Task: estimate the HSE06 result for the ($\mathrm{Cr_{i}}$ + $\mathrm{B_{Si}}$) complex in Si (charge 0, spin 5/2, about C3v symmetry, nucleus: Si with 4 Si at 2.36 to 2.41 Å and 1 Cr at 2.79 Å, 2.79 Å from the atom with the most spin, mean of 3 alike) (remark: the isotropic part lacks core polarization).
Answer: isotropic ²⁹Si hyperfine coupling a -0.56 MHz and axial ²⁹Si hyperfine coupling b (A∥ = a + 2b) -1.31 MHz